Calculated properties

Compound, Symmetry, System, Theory, Remark, Substitution energy [eV]
GaAl₃N₄, "Pm, no. 6", "substitutional Zn on the Al site (site 2 of 6), 1 in 12", DFT-PBEsol, -, 4.5
HfTaNbC₃, "I4mm, no. 107", "substitutional Sn on the Nb site, 1 in 5", r²SCAN+D3(BJ), -, 5.3
TiPtSe₂Te₂, -, "substitutional Sb on the Te site (next to 3 Ti) in a sheet, 1 in 8", DFT (r2SCAN), -, 1.3
CdI2-type MgBr2, P-3m1, "Se substituting for Br, under -0.5% of biaxial strain in the (0001) plane, 1 in 18", BLYP+D3(BJ), doubtful: it includes the strain energy of another functional's geometry, 2.9
SnGe4Se2Te3, Cm, "Bi substituting for Se (site 2 of 2), 1 in 6", PET-OMat-S (machine-learned potential), -, 1.2
Ga₂PAs, "R3m, no. 160", "substitutional Si on the As site (site 1 of 2), 1 in 8", DFT-PBE, doubtful: it includes the strain energy of another functional's geometry, 1.4
LiTi₃S₆, "P3̄m1, no. 164", "substitutional Cl on the S site (site 2 of 3), 1 in 18", MACE-MPA-0 (machine-learned potential), doubtful: it includes the strain energy of another functional's geometry, -1.0
MoSTe, "P6₃mc, no. 186", "substitutional W on the Mo site, 1 in 8", DFT (LDA), doubtful: it includes the strain energy of another functional's geometry, 0.4
RuCuAl3, I4mm, "Ge substituting for Al (next to 2 Al, 4 Cu and 4 Ru), 1 in 15", PET-OMat-S (machine-learned potential), -, 1.2
Sb₂As₂Se₃Te₃, "Cm, no. 8", "substitutional Bi on the Se site (site 1 of 3), 1 in 9", PBE+D3, doubtful: it includes the strain energy of another functional's geometry, 1.4
Ga₆P₃Sb₂As, "P1, no. 1", "substitutional Cd on the Ga site (site 1 of 3), 1 in 18", DFT (r2SCAN), doubtful, 1.0
HfTeSe, "P3m1, no. 156", "substitutional S on the Se site, 1 in 9", PET-MAD-S 1.6 (machine-learned potential), doubtful: it includes the strain energy of another functional's geometry, -0.4
ScBi2FeO6, R3, "Pb substituting for Bi (site 1 of 2), 1 in 6", DFT (LDA), doubtful: it includes the strain energy of another functional's geometry, 0.3
HfSiC₂, "P3m1, no. 156", "substitutional P on the C site (next to 1 Hf and 3 Si), 1 in 18", DFT-PBE, doubtful: it includes the strain energy of another functional's geometry, -0.9
byströmite (magnesium antimonate), -, "substitutional N on the O site (site 1 of 2), 1 in 24", DFT (r2SCAN), -, 4.6
AgAl3, C2/m, "In substituting for Ag, 1 in 9", DFT (r2SCAN), doubtful: it includes the strain energy of another functional's geometry, 0.7